Calculated properties

We ran r2SCAN+SOC on tetragonal Ir3Pt (1 0 0) in I4/mmm, #139 (thickness t = 5.8 Å) (remark: doubtful: it includes the strain energy of another functional's geometry) and found that its surface energy is 2.74 J/m2.

When cubic CrFeSi (1 1 0) in F-43m, #216 (thickness t = 13.1 Å) is calculated with LDA (remark: doubtful: it includes the strain energy of another functional's geometry), the surface energy is 3.14 J/m2.